Calculated properties

With r²SCAN, we obtain for rhodium silicide (RhSi) (No. 12) a mean bond length between the Si site and its 13 nearest neighbours of 2.695 Å.